Simulation summary

Crystal  Space group  Case  Theory  Remark  Result
unpassivated silicon (100) in the p(2×2) tilted-dimer structure  -  C atom (bonded to 2 H, N and C; one of 4 alike) of intact adsorbed SiH2(NEt2)2, adsorption density 0.42 nm⁻²  HSE06 ΔSCF on r²SCAN+rVV10 geometries  not checked against measurements; partly dissociated, with a bond stretched by over 18%; at best metastable, as a reacted form is lower  C 1s core-electron binding-energy shift referenced to the C with 2 H, N and C neighbours in gas-phase bis(diethylamino)silane -0.60 eV
zircon (ZrSiO4)  -  Al(Si) center, spin-1/2 center with charge 0, near-Cs symmetry  r²SCAN on HSE06 geometries  a lower, rearranged state exists  total spin population on the Al atoms -0.01 electrons; total spin population on the O atoms 1.04 electrons; total spin population on the Si atoms -0.01 electrons; total spin population on the Zr atoms -0.03 electrons
silanol-terminated SiO2 (α-cristobalite, (101) face) with 4.9 single ≡Si–OH sites per nm²  -  surface O atom (bonded to H and Si, and to V of the adsorbate; 0.2 Å below the adsorbate-free surface's top heavy atom) beside the adsorbed product of the step O-VOCl2* + H → O-VOCl* + HCl (earlier: VOCl3 binds at O-H and loses Cl as HCl), adsorption density 0.61 nm⁻²  PBEsol ΔSCF on r²SCAN+rVV10 geometries  its lab check passed, but had no case like this; the product may have lower forms  O 1s core ionization energy (relative to the vacuum level of the surface with no adsorbate, calibrated using one experimental peak) 539.82 eV; O 1s CLS relative to the substrate component 1.88 eV
initial complex formed between Hf(OH)2I2 and H2O in the gas phase before protolytic cleavage to Hf(OH)3I and HI  -  singlet state  PBE0-D3(BJ)//ωB97X-D3(BJ)  not checked against measurements  enthalpy change from the free reactants at 298 K -63.3 kJ/mol
4H-silicon carbide  P63mc, hexagonal  As(Si)–B(C) complex, on the quasi-cubic site of C and the quasi-cubic site of Si, net spin 1 μB at charge +1 and 0 μB at charge 0  r²SCAN  one charge would lose its carrier to a band; this method missed its lab check  (+/0) thermodynamic transition level above the valence band edge -0.10 eV; (+/0) thermodynamic transition level below the conduction band edge 2.71 eV
O interstitial near the Si(001) interface with Si4O5N2  -  0.1 Å into a-Si4O5N2 from interface 1, 2 Si neighbours at q = 0, 2 Si neighbours at q = -2, EF = E_VBM(Si), vs. O2 molecules  HISS  one site in one model; its rebonding leaves an atom further out short of a bond; not checked against measurements  E_form(q = -1) 0.15 eV; E_form(q = -2) 1.18 eV
wurtzite ZnO  P63mc  Li on Zn's site next to Mg on Zn's site, charge 0, spin 1/2, about Cs symmetry, nucleus: Li with 3 O at 1.88 to 1.89 Å, part of the defect, 2.5 Å from the atom with the most spin  r²SCAN on HSE06 geometries  -  ⁷Li isotropic hyperfine coupling constant -1.81 MHz; ⁷Li dipolar hyperfine coupling T (A∥ = a_iso + 2T) 0.69 MHz; ⁷Li quadrupole coupling constant (QCC) -0.32 MHz; Voronoi atomic spin population ρ -0.001 electrons
non-crystalline In-Ga oxide of metal composition In:Ga = 1:2  -  O atom (bonded to 2 In and 1 Ga; to 2 In and 2 Ga without the defect; 3.32 Å from the defect) at an O vacancy (charge +2; the missing O was bonded to 1 In and 2 Ga; nearest metals Ga at 2.1 Å, Ga at 2.2 Å, In at 2.9 Å, In at 3.3 Å and Ga at 3.4 Å)  LAK on r²SCAN geometries  such values missed their lab check; a learned potential made the glass  nuclear quadrupole coupling constant C_Q of ¹⁷O 2.99 MHz
amorphous In-Ga-Zn-O (In:Ga:Zn = 1:3:2)  -  O atom (neighbours Ga at 1.85 Å (which has 4 O), Ga at 1.89 Å (4 O), Ga at 1.98 Å (5 O), In at 2.49 Å (6 O); 2.43 Å from the defect) at an O vacancy (charge +2; the missing O was bonded to 1 In, 2 Ga and 1 Zn; nearest metals In at 2.0 Å, Ga at 2.3 Å, Zn at 2.4 Å, Ga at 2.4 Å and In at 2.7 Å)  r²SCAN with a full core hole  such values missed their lab check; a learned potential made the glass; includes a lasting rearrangement of the glass  O K-edge onset energy relative to that of the same atom in the defect-free cell 0.39 eV; change in oxygen K-edge X-ray absorption centroid energy from that of the same atom without the defect -0.46 eV
(112)[1-10] symmetric tilt grain boundary in C11b MoSi2  -  pulled perpendicular to the grain boundary at 0 K with the cross-sectional lattice fixed, 42 sites, minimum width 4.5 Å, boundaries spaced 14 Å  RPBE  not checked against measurements  ITS change from bulk (same loading direction, primitive cell) -30.1 %
perovskite CaTiO3 with 3 Nd for Ca and 3 Al for Ti in 8 formula units  -  one quasi-random cell, stress-free, space group P1, pseudocubic axes a ≤ b ≤ c  PBEsol  the same calculation in r2SCAN+rVV10 missed its lab check; the perovskite cell's tilts and polarity may come from its cation order; the cell is polar, so this may be a frozen ferroelectric's response  a-axis soft-mode frequency 93 cm⁻¹; frequency of the soft mode polarized along b 106 cm⁻¹; soft-mode frequency (E ∥ c) 154 cm⁻¹; a-axis soft-mode contribution normalized to the a-axis ionic dielectric constant 0.11; b-axis soft-mode contribution normalized to the b-axis ionic dielectric constant 0.12; c-axis soft-mode contribution normalized to the c-axis ionic dielectric constant 0.10
adsorbate-free Rh (111) facet  -  surface Rh atom (bonded to 9 Rh, and to I of the adsorbate; 0.1 Å above the adsorbate-free surface's top heavy atom; one of 3 alike) beside reacted HI (split into I (on Rh) and H (on Rh)), adsorption density 1.01 nm⁻²  r²SCAN+rVV10  other products may be lower  min. Rh-Rh bond distance 2.65 Å; maximum bond distance r_max(Rh–Rh) 2.75 Å; distance from surface Rh to the bonded I atom of the adsorbate 2.65 Å